HSE06 gives CsAg3S2 [C2/m] a computed bandgap of 1.37 eV.

LDA gives SnGe (tin germanide) [I-4m2] a computed bandgap of 0.00 eV.

HSE06 predicts that zinc-blende CuBr ((001) biaxial strain, ε_∥ = +3%, ε_⊥ = 0) has a computed bandgap of 1.19 eV. Experimentally, unstrained CuBr (γ, F-43m) has a band gap of 2.91 eV (298 K, direct).

PBE predicts that HfTiSi2N4O2 [P1] has a computed bandgap of 2.47 eV.